adsorbate-free Ru(0001) against non-crystalline Si$_{3}$N$_{4}$ with 4.3 NH$_{2}$ and 4.3 NH per square nanometre, initial uptake of tetrakis(dimethylamido)titanium after the inhibitor bis(dimethylamino)dimethylsilane (100 Pa; a layer with a one-molecule gap in each cell wherever it stays), precursor gas at 10 Pa; transition-state theory on optB88-vdW//r2SCAN+rVV10 (no better than guessing on published processes) (remark: r2SCAN+rVV10 missed its lab check on sticking probabilities; first steps on ideal surfaces, not a film's selectivity; one patch of a glass that a learned potential made; the slab has a lower form; this approach missed its lab check on selectivity; uptake on Ru(0001) may be too high); log10(R_Ru(0001)/R_Si$_{3}$N$_{4}$) for uptake at 150 °C: -1.1; log10(R_Ru(0001)/R_Si$_{3}$N$_{4}$) for uptake at 250 °C: -1.4; log10(R_Ru(0001)/R_Si$_{3}$N$_{4}$) for uptake at 350 °C: -1.6